r²SCAN+U, with Eu²⁺ and U = 5 eV gives Eu3(BO3)2 (space group R-3) a r2SCAN+U energy of the lowest unoccupied 4f state of 12.1 eV and a r2SCAN+U energy of the highest occupied 4f state of 2.0 eV.
r²SCAN+U, with Eu²⁺ and U = 5 eV predicts that EuH2B2O3 (space group P321) has a r2SCAN+U energy of the lowest unoccupied 4f state of 12.0 eV and a r2SCAN+U energy of the highest occupied 4f state of 1.4 eV.
r²SCAN+U, with Eu²⁺ and U = 5 eV gives LaEu2F7 (space group Imm2) a r2SCAN+U energy of the lowest unoccupied 4f state of 14.6 eV and a r2SCAN+U energy of the highest occupied 4f state of 3.9 eV.
r²SCAN+U, with Eu²⁺ and U = 5 eV gives EuAsO2I (space group Cmcm) a r2SCAN+U energy of the lowest unoccupied 4f state of 11.1 eV and a r2SCAN+U energy of the highest occupied 4f state of 0.6 eV.